{"formula": "missing oxygen atom in a low-density amorphous InGaZnO₄ network of 4.75 g/cm³", "case": "168-atom sample no. 5", "xc": "HSE06 (relaxed in HSE06) + transition-state theory with r2SCAN prefactors", "remark": "a learned potential made the glass; not checked against measurements; corrected for the glass's own relaxation", "log10 of the diffusivity's Arrhenius prefactor in cm²/s (charge +2, 100 to 400 °C)": -1.4}